Calculated properties

MACE-MPA-0 (machine-learned potential) run on Li2MnO2 (P-3m1), (0001) surface, 5.2 Å film finished: surface formation energy = 0.4 J m-2
PW91 run on YTaW4 (F-43m) (remark: doubtful: it includes the strain energy of another functional's geometry) finished: ΔHf = 0.1 eV/atom
revPBE run on TiS3 (P21/m), sheet, 2 layers finished: ionization potential = 5.4 eV
PBE+D3 run on orthorhombic ordered Sn0.5Si0.5O2(100) surface (No. 31), 8.9 Å thick film finished: ionization potential = 6.4 eV
LDA run on cubic CaCd3F8 (No. 221) finished: cell volume per atom = 12 Å³ per atom
r²SCAN run on tetragonal MnFe2Co(110) surface (No. 99), 7.9 Å thick film finished: calculated band gap = 0.0 eV
GGA-PBE run on CaN2 (I4/mmm), (100) surface, 9.0 Å film finished: work function = 2.6 eV
PET-OMat-S (machine-learned potential) run on orthorhombic Ni2AlSb(110) surface (No. 25), 4.8 Å thick film finished: surface formation energy = 0.6 J m-2